Al-for-Si substitution at the Σ9 (221)[1-10] STGB of fluorite-structured CoSi2, number of solute atoms per unit GB area = 0.79 nm⁻² by RPBE (remark: not checked against measurements) => segregation energy from the same sort of site in bulk CoSi2 (negative if bound) at the most stable site -0.33 eV